First-principles data

Zr$_{2}$Rh$_{2}$Pb (110) (space group #127) was studied in PET-MAD, on structures that it relaxed and DFT didn't (remark: on the Zr side of (110), nearest to Rh and Zr), where its activation energy for N$_{2}$* dissociation (ML potential energies and geometries) equals 0.38 eV and its E$_{ads}$(dissociated N$_{2}$, adjacent fragments, MLIP//MLIP) equals -2.97 eV. Within r²SCAN, ThRhSi$_{3}$ (space group #107) is found to have a magnetic moment of 0.0 μB per atom. Within HSE06+D3, Tl$_{2}$Cu$_{2}$GeS$_{4}$ (space group #5) is found to have an E$_{f}$ of -0.4 eV per atom. Within GGA-PBE, BaAl$_{4}$ (100) (space group #139) is found to have a work function φ of 3.4 eV. Within PET-MAD, on structures that it relaxed and DFT didn't, LaZrSn (001) (space group #139) (remark: on (001), nearest to La) is found to have an E$_{ads}$(dissociated NH$_{3}$, adjacent fragments, MLIP//MLIP) of -0.52 eV. Within r²SCAN, α-MgH$_{2}$ (space group #136) is found to have a mass per unit volume of 1.45 g/cm³, a formation energy ΔE$_{cp}$ relative to the most competing phases of -265 meV atom⁻¹ and a cohesive energy (E$_{coh}$) of 2.39 eV per atom. In experiments on MgH2 (P42/mnm), the density is 1.44 g/cm³ and the cohesive energy is 2.27 eV per atom. Within HSE, Tl$_{2}$MgF$_{4}$ (space group #139) is found to have a theoretical bandgap of 4.6 eV. Within our DFT code (PBEsol), Si: the Si(001) surface with 1 N and 3 H added, structure 941d96 is found to have an energy relative to the starting structure of -1.65 eV. Mg$_{2}$Au$_{3}$PaO$_{6}$ (space group #12) was studied in the study of doping limits (r²SCAN, against HSE06's band edges), where its p-type Fermi level limit above E$_{v}$ equals -1.00 eV and its n-type pinning energy below the CBM equals 1.91 eV. LiClO$_{3}$ (space group #12) was studied in r²SCAN+rVV10, where its theoretical bandgap equals 6.0 eV. Within our DFT code (PBEsol), HfO2: monoclinic HfO2 with 2 F and 1 Ti added, and 1 Hf and 1 O removed, structure a8cadb is found to have an energy relative to the starting structure of -0.52 eV. Within r²SCAN+U, Sr$_{2}$MnFeO$_{6}$ (space group #187) is found to have an E$_{f}$ of -2.3 eV per atom. GaP–GaAs alloy (38% GaAs) doped with Be to 10^19.3 cm⁻³, grown at 720 °C, anion share 0.5 and a hydrogen partial pressure of 10^−1 bar, with a post-growth anneal at 550 °C was studied in our DFT code (r²SCAN) (remark: in holes, at the solubility limit), where its common logarithm of the doping limit per cubic centimetre equals 20.11. Within VASP (PBEsol), germanium–silicon with 10% silicon content, grown at 650 °C and doped with gallium to 10^19.55 atoms/cm³ (remark: in holes, at the solubility limit) is found to have a common logarithm of the doping limit per cubic centimetre of 20.77. Within r²SCAN, CsLi3Pt6 (space group P-62m) is found to have a mass per unit volume of 11.21 g/cm³, a cohesive energy (E$_{coh}$) of 4.48 eV per atom and a total DOS at the Fermi energy of 0.287 per eV per atom. CaBeF$_{4}$ (space group #88) was studied in r²SCAN, where its magnetic moment equals 0.0 μB per atom. NaSbF$_{4}$ (space group #35) was studied in r²SCAN, where its high-frequency dielectric constant ε$_{∞}$ (r2SCAN) equals 2.19. SnSe (dopant: Na, doping density: 10^17/cm³, growth: 295 °C at anion share 1) was studied in VASP (PBEsol), where its log10 p (cm^-3) equals 19.49, its acceptor ionization energy equals 0.00147 eV, its log10 concentration at the solubility limit (at./cm³) equals 20.31 and its dopant supersaturation equals -0.523 eV. Ta$_{2}$BeB$_{3}$ (space group #69) was studied in r²SCAN, where its volume per atom equals 9 Å3/atom. Within VASP (PBE, rigid bands), hole-doped F/Si$_{3}$Ge$_{2}$/CH₃ (strain ε = +1.5%, p = 1.7×10¹³ cm⁻²) is found to have a Stark shift ΔE$_{g}$ of -164 meV. GaHfTe (001) (space group #129) was studied in r²SCAN+rVV10, where its γ$_{surf}$ equals 0.5 J/m^2. Cr3Si-type Nb$_{3}$Rh (100) was studied in r²SCAN+rVV10, where its γ$_{surf}$ equals 3.0 J/m^2. PbSiF$_{8}$ (space group #12) was studied in HSE06+D3, where its magnetic moment equals 0.0 μB per atom. Within r²SCAN, Li3CaMnN3 (space group R-3) is found to have an E$_{f}$ of -0.8 eV per atom. Within r²SCAN, DyCuAs2 (space group P4/nmm) (remark: 4f moments left out) is found to have a magnetic moment of 0.0 μB per atom. Within r²SCAN, Hf2Te (space group C2/m) is found to have an E$_{f}$ of -0.6 eV per atom. Cu$_{2}$TiF$_{6}$ (space group #162) was studied in r²SCAN+rVV10, where its E$_{f}$ equals -2.6 eV per atom. Within r²SCAN+rVV10, Mg$_{2}$I$_{3}$ (21$\bar{3}$0) (space group #162) is found to have an ionization energy of 4.1 eV. BP, doped with 10^18.1 cm⁻³ Be, grown at 1100 °C with anion share 0.5 and 10^−1 bar of hydrogen, annealed at 700 °C was studied in VASP (PBEsol with hybrid band edges), where its log10 p (cm^-3) equals 17.87, its acceptor ionization energy equals 0.0792 eV, its log10 concentration at the solubility limit (at./cm³) equals 18.90 and its dopant supersaturation equals -0.414 eV. LaAg$_{2}$Si$_{2}$ (space group #139) was studied in GGA-PBE, where its E$_{f}$ equals -0.5 eV per atom. Sc$_{2}$Ni$_{2}$B$_{8}$H (space group #38) (NM calculation) was studied in r²SCAN, where its E$_{f}$ equals -0.4 eV per atom. Within DD-r²SCANH with spin-orbit coupling, LiAgO2 (space group Cmme) is found to have a minimum direct energy gap less the fundamental gap with the dielectric-dependent hybrid DD-r²SCANH of 0.32 eV.